Calculated properties

crystal	space group	case	functional	remark	result
substitutional defect C_In in an unsupported InSe sheet one monolayer thick	-	-	r2SCAN+rVV10	not checked against measurements	formation energy when neutral (from graphite and solid In) 5.17 eV
baddeleyite-type HfO$_2$	-	C dopant on an O site, charge -1, spin 1/2, on the O site with 4 Hf at a mean 2.20 Å, about C1 symmetry, nucleus: C with 4 Hf at 2.15 to 2.27 Å, part of the defect and with the most spin	DD-PBE0 on HSE06 geometries	this charge is never the stable one	A$_{iso}$(¹³C) 21.8 MHz; dipolar ¹³C hyperfine coupling constant T (A∥ = a$_{iso}$ + 2T) 58.3 MHz; spin-up minus spin-down electron count in the atom's Voronoi cell 0.691 electrons
Ru	Fm-3m	W on Ru's site at the intrinsic stacking fault on (111), relative to its site in the bulk	PBEsol on rescaled r2SCAN geometries (VASP)	not checked against measurements	site energy at 1.1 Å from the fault center (hexagonal stacking) 0.046 eV; relative energy of the site with local cubic stacking at a distance of 3.2 Å from the middle of the fault 0.022 eV; relative energy of the site with local cubic stacking at a distance of 5.4 Å from the middle of the fault -0.012 eV
gaseous GaBr3	-	name: gallium tribromide	B2GP-PLYP-D3(BJ)//ωB97X-D3(BJ)	not checked against measurements	adiabatic IE 10.35 eV; E(neutral) − E(anion) with both at the neutral equilibrium geometry 0.70 eV; AEA 1.98 eV; anion vertical electron detachment energy (VEDE) 3.11 eV
free-standing rutile (P42/mnm) GeO$_2$(101) slab with 7 cation layers	-	nothing adsorbed on either face	r2SCAN on r2SCAN+rVV10 geometries	not checked against measurements	γ$_{surf}$ (mean of both faces) 1.79 J m⁻²; formation energy from the bulk rutile polymorph (P42/mnm) 370.1 meV per cation; absolute difference in E$_{vac}$ between the top and bottom surfaces 0.01 eV
a-InGaZnO$_4$	-	O atom (bonded to 1 In, 1 Ga and 1 Zn at 1.82 to 2.17 Å), quenched sample no. 3, free of defects	r2SCAN with semicore states	such values missed their lab check; a learned potential made the glass	¹⁷O quadrupolar coupling constant C_Q 4.55 MHz
α-PbO2-type TiO2 with 5 Ge for Ti in 8 formula units	-	one quasi-random cell, stress-free	DFT-PBEsol	the same calculation in r2SCAN+rVV10 missed its lab check; these methods wrongly put other TiO2 phases below rutile; the α-PbO2-type cell's phonons weren't tested	total energy with respect to the rutile phase 15.0 meV per formula unit
isolated neutral Te–Pb atom pair	-	lowest state found, a positive value means Pb is the positive end of the dipole	scalar-relativistic r2SCAN	-	permanent dipole moment (PDM) at R = 0.4 Å -1.83 D; permanent dipole moment (PDM) at R = 0.45 Å 0.63 D; permanent dipole moment (PDM) at R = 0.5 Å 3.06 D; permanent dipole moment (PDM) at R = 0.6 Å -0.16 D; permanent dipole moment (PDM) at R = 0.7 Å -0.66 D; permanent dipole moment (PDM) at R = 0.8 Å 0.90 D
shorted PbTiO$_3$-based FeCAP (P4mm phase, (001) orientation) with Cr(001) electrodes	-	17 cation layers, PbO-terminated, bcc Cr strained to match the film, abrupt interfaces, single domain	r2SCAN+rVV10	not checked against measurements	out-of-plane strain at the film center relative to bulk with the same in-plane lattice parameters 0.1 %; average out-of-plane polar cation–anion displacement in the bulk 0.41 Å
Zr-O bond breaking by H$_2$PO$_4$⁻(aq) in ZrO$_2$ modeled as a Zr(OH)$_3$-OZr(OH)$_3$ cluster	-	3 addl. explicit H2O, 1 M etchant, alt. path (not lowest found), ligand association at the metal first	ωB97M-V/SMD//B3LYP-D4	this method missed its lab check; the metal has fewer neighbors than in many solids, so may react far more easily than its film; the metal may hold too few waters; ωB97M-V's barriers on metals are below measured ones; forms with a further bridge, which can be much lower, were left out	free energy of activation ΔG$_{act}$ (25 °C, max. rise from reactants or any prior minimum) 58.7 kJ mol⁻¹
amorphous Si$_3$N$_4$ with 4.3×10¹⁴ cm⁻² NH$_2$ and 4.3×10¹⁴ cm⁻² NH	-	reaction N-H* + ZrCp(NMe2)3 → N-Zr(NMe2)3* + CpH (ZrCp(NMe2)3 = (cyclopentadienyl)tris(dimethylamido)zirconium), 10 Pa gas pressure, 1.16 nm² cell	transition-state theory on ωB97M-V//r2SCAN+rVV10	r2SCAN+rVV10 missed its lab check on sticking probabilities; its edge-sharing tetrahedra may be unusually reactive; one patch of a glass that a learned potential made; the slab has a lower form; with estimated vibrations	lg(k/s⁻¹) for the reaction starting from the adsorbed state, 250 °C -5.2
complex of added hydrogen and a trivalent carbon center (back-bonded to three Si) near the interface in Al$_2$O$_3$-covered 4H-SiC(0001)	-	1.1 Å deep in 4H-SiC, interface 2, C-face (000$\bar{1}$) 4H-SiC/Al$_2$O$_3$	hybrid DFT (HSE06)	one site in one model; a lower structure may be missing; this method missed its lab check	binding energy (positive if bound) relative to interstitial H 4.8 Å into the 4H-SiC (Fermi level at the VBM of 4H-SiC) 2.53 eV; binding energy (positive if bound) relative to interstitial H 4.8 Å into the 4H-SiC (Fermi level at mid-gap of 4H-SiC) 3.79 eV; binding energy (positive if bound) relative to interstitial H 4.8 Å into the 4H-SiC (Fermi level at the CBM of 4H-SiC) 1.08 eV
amorphous 1:1:2 indium-gallium-zinc oxide	-	90 O atoms, quenched sample no. 1, free of defects	DFT (r2SCAN)	not checked against measurements; a learned potential made the glass	site-averaged O 1s binding energy shift ΔE$_B$ without final-state effects for the 7 atoms with a first coordination shell of 2 In and 2 Zn, relative to the overall O average 0.07 eV; site-averaged O 1s binding energy shift ΔE$_B$ without final-state effects for the 4 atoms with a first coordination shell of 1 In and 2 Ga, relative to the overall O average 0.00 eV; mean initial-state O 1s BE shift from the all-site mean for the 4 sites with 1 In, 2 Ga and 1 Zn nearest neighbours 0.40 eV; mean initial-state O 1s BE shift from the all-site mean for the 14 sites with 1 In, 1 Ga and 1 Zn nearest neighbours -0.20 eV; mean initial-state O 1s BE shift from the all-site mean for the 10 sites with 1 In, 1 Ga and 2 Zn nearest neighbours 0.32 eV; site-averaged O 1s binding energy shift ΔE$_B$ without final-state effects for the 11 atoms with a first coordination shell of 1 In and 3 Zn, relative to the overall O average 0.02 eV
amorphous hydrogenated silicon carbonitride (a-SiCN:H) containing 39 at.% hydrogen (Si$_{36}$N$_{22}$C$_{28}$H$_{54}$ model)	-	reaction Si-C + H2S → Si-SH + H-C of one molecule with one Si-C bond, at one 1.85 Å bond picked as typical, with the attacked Si bonded to 1 H, 1 N and 2 C, and the leaving C to 1 H and 3 Si at angles of 106°, 110° and 116° to the bond, at the transition state	r2SCAN+rVV10	the glass is a bond-switching model	distance of the departing carbon atom from the attacked silicon atom 2.09 Å; distance from the molecule-derived S to the attacked Si site 2.62 Å; distance d(S–H) between the molecule's S and the H being transferred 2.30 Å; interatomic distance between the departing C and the migrating H 1.18 Å
CaF2	Fm-3m	interstitial H, charge +1, atom: F with 1 H at 1.13 Å, 1 F at 2.26 Å and 4 Ca at 2.51 to 2.55 Å, 1.1 Å from the defect	HSE06 ΔSCF on r2SCAN geometries	such values missed their lab check, which had only other elements	F 1s core-level shift (CLS) referenced to the ideal bulk crystal 2.83 eV
gas-phase dissociative electron attachment e⁻ + HfCl2(OMe) → HfCl(OMe)⁻ + Cl	-	-	r2SCAN-D4//ωB97X-D3(BJ)	not checked against measurements	thermodynamic energy threshold E$_{thr}$ at 0 K 4.66 eV
hydroxylated (0001) surface of α-Al$_2$O$_3$ with a bridging OH density of 15.3 nm⁻²	-	Zr atom (in C9H17N2Zr; bonded to 2 N and 5 C, and to 3 O of the surface) of the adsorbed product of the step O-H* + ZrCp(NMe2)3 → O-Zr(C5H5)(NMe2)2* + HNMe2, areal coverage of 0.73 per square nanometer	r2SCAN+rVV10	the product may have lower forms	min. Zr-N bond distance 2.18 Å; longest Zr–N bond length 2.19 Å; min. Zr-C bond distance 2.58 Å; longest Zr–C bond length 2.62 Å; shortest Zr–O bond length to the surface 2.08 Å; longest Zr–O(surf) bond length 2.46 Å
an O vacancy near the interface of amorphous Al2O3 on amorphous InGa3Zn2O8	-	1.2 Å into the amorphous Al2O3 from interface 1, total charge 0, reaction: the O vacancy + H2 → 2 H on its cations	RPBE	one path at one site in one model; the products have a lower arrangement; not checked against measurements	E$_{FS}$ − E(site⁰) − E(H$_2$, gas) 0.95 eV
reaction SiH2N(CH3)2* → SiHN(CH3)2* + H* on Si-terminated ZrSi2(021) (axes c < a < b)	-	-	rev-vdW-DF2	not checked against measurements	reaction energy relative to isolated adsorbed species, without coadsorbate interactions -0.31 eV
gaseous [Li(NEt2)]2	-	-	PBE0-D3(BJ)	-	molecular dipole 0.33 D; E$_{HOMO}$ -4.98 eV; computed HOMO-LUMO separation 4.43 eV; ZPE 728.0 kJ mol⁻¹; S⦵(298 K) 538 J/(mol K); harmonic wavenumber of the strongest infrared band 2896 cm^-1
isolated neutral Sr–Tc atom pair	-	lowest state found, referenced to the free atoms	scalar-relativistic ωB97M-V	not checked against measurements	E$_{int}$ at R = 1.3 Å 48.89 eV; E$_{int}$ at R = 1.4 Å 30.66 eV; E$_{int}$ at R = 1.5 Å 18.95 eV; E$_{int}$ at R = 1.6 Å 11.48 eV; E$_{int}$ at R = 1.8 Å 4.074 eV; E$_{int}$ at R = 2 Å 1.356 eV
amorphous 3:1:2 indium-gallium-zinc oxide	-	In atom (neighbours O at 2.11, 2.11, 2.14, 2.17 and 2.19 Å; H at 2.40 Å; nearest metal In at 3.16 Å; 2.4 Å from the defect) at interstitial H (charge 0; as H on metal; nearest metals In at 2.4 Å, Zn at 2.7 Å, Zn at 2.8 Å, Zn at 3.0 Å and In at 3.1 Å)	HSE06 on r2SCAN geometries	a learned potential made the glass; the structure isn't a minimum in HSE06; this method's Ga and In couplings were 30 to 70% too small in two measured radicals; the isotropic part lacks core polarization; this form is never the stable one in HSE06	¹¹⁵In hyperfine tensor average (A$_{xx}$ + A$_{yy}$ + A$_{zz}$)/3 -188 MHz; smallest-magnitude eigenvalue of the In-115 hyperfine matrix -182 MHz; ¹¹⁵In A-tensor principal value (middle by absolute value) -189 MHz; principal ¹¹⁵In hyperfine coupling constant of greatest magnitude -192 MHz
FeSi-type RuSi	-	Zn interstitial	DD-RSH-CAM	a lower state may be missing; a further charge may be stable; a charge may not be stable; this method missed its lab check	highest stable defect charge state 2 e
*BH$_2$Br → *BHBr + *H over Mo(110)	-	-	optB88-vdW//rev-vdW-DF2	the same calculation in rev-vdW-DF2 missed its lab check	forward activation barrier from the adsorbed reactant 0.58 eV; apparent activation barrier, referenced to the gas-phase reactant -2.24 eV